A surface Ta atom (bonded to 5 N, and to C of the adsorbate; 0.4 Å below the adsorbate-free surface's top heavy atom; one of 2 alike) beside intact adsorbed W(CO)6 on bare cubic TaN(100), distorted (coverage 0.65 per nm²) was studied in RPBE ΔSCF on r2SCAN+rVV10 geometries (remark: its lab check passed, but had no case like this; the thin slab distorts; the surface is metastable, as it has a lower form; a lower magnetic state wasn't used; the slab is probably too thin, so it may be 0.4 eV off; its calibration, in a metal, may not carry over), where its E_B(Ta 4f7/2) (E_F = 0, calibrated to one experimental line) equals 23.41 eV.

A surface Ta atom (bonded to 10 Ta, and to N of the adsorbate; 0.3 Å above the adsorbate-free surface's top heavy atom; one of 2 alike) beside reacted SiH(NMe2)3 (split into C6H18N3Si (on Ta) and H (on Ta)) on clean (110) surface of tantalum (θ = 0.81 nm⁻²) was studied in PBEsol ΔSCF on r2SCAN+rVV10 geometries (remark: its lab check passed, but had no case like this; other products may be lower), where its E_B(Ta 4f7/2) (E_F = 0, calibrated to one experimental line) equals 22.20 eV and its Ta 4f7/2 chemical shift referenced to the substrate's own Ta 4f7/2 line equals 0.64 eV.